## BaMgZn2Al (112) surface in I-4m2, top layer Zn, then BaMgAl
r2SCAN meta-GGA results
surface energy σ: 0.69 J m-2

## EuDyCuS3 (001) surface in Pnma, top layer half a plane of Eu, then S
r2SCAN meta-GGA results
surface energy σ: 0.78 J m-2